Calculated properties

CdSe in P63mc, extrinsic SF on (0001) / LDA on r2SCAN geometries (remark: not checked against measurements) / fault energy per unit area -9.2 mJ/m²
ZnS in F-43m, antiphase boundary on (110), after sliding sideways from the ideal structure, with 2×10²⁰ free holes per cm³ / PBEsol on r2SCAN geometries (remark: not checked against measurements) / fault energy per unit area 2231 mJ/m²
BN in P63mc, I1-type BSF on (0001) / HSE06 on r2SCAN geometries (remark: not checked against measurements) / fault energy per unit area -126 mJ/m²
the I2 stacking fault on (0001) in a random wurtzite Al0.833Y0.167N alloy, without segregation / r²SCAN (remark: this method missed its lab check; one plane may not have kept its fault) / stacking fault energy 323 mJ/m²